| Crystal | Symmetry | Theory | Result |
|---|---|---|---|
| Y4SnBiSe2 | P2/m | r2SCAN+rVV10 | ε″ (interband, 0.5 eV) 2.6; ε″ (interband, 0.75 eV) 5.6; ε″ (interband, 1 eV) 7.1; ε″ (interband, 1.25 eV) 8.2; ε″ (interband, 1.5 eV) 8.5; ε″ (interband, 2 eV) 9.4 |
| HgSbAs | R3m | r2SCAN+rVV10 | stiffness coefficient c11 59.5 GPa; stiffness coefficient c12 25.6 GPa; stiffness coefficient c13 14.0 GPa; stiffness coefficient c33 12.4 GPa; stiffness coefficient c44 9.0 GPa; stiffness coefficient c14 2.6 GPa |